compound	symmetry	case	theory	remark	binding energy to the dislocation (positive = attractive) at a Fermi level 0.57 eV above the VBM [eV]	binding energy to the dislocation (positive = attractive) at a Fermi level 1.74 eV above the VBM [eV]
silicon carbide (SiC)	P6$_3$mc	Li_i at the C core of the vacancy-type Frank partial, 4H polytype, b = 1/4[0001], line direction ⟨11-20⟩, fault plane (0001), lowest-energy core found, one defect every 12.3 Å along the line	DFT (r2SCAN)	this method missed its lab check in Si	1.27	2.16